Calculated properties

Formula, System, Theory, Remark, Migration barrier of the pair of substitutional Re and a vacancy on Rh sites (along [-101]) [eV], Migration barrier of the pair of substitutional Re and a vacancy on Rh sites (along [1-21]) [eV]
migration of rhenium in the plane of the coincidence interface between Rh(111) and the Ti-terminated (111) face of TiN, "domain-matched at 16:13 surface unit cells, 13.9° twist, TiN carrying strains of -0.4% and -0.4%", GGA-PBEsol, "the same calculation in r2SCAN missed its lab check; an idealized interface; metastable, as the host can rebuild around the defect; not relaxed in its magnetic state", 2.93, 2.93